Simulation summary

## Sc₄AlInN₆(010) surface (C2/m, monoclinic), 9.4 Å film
PBEsol results
surface energy per unit area: 2.67 J/m2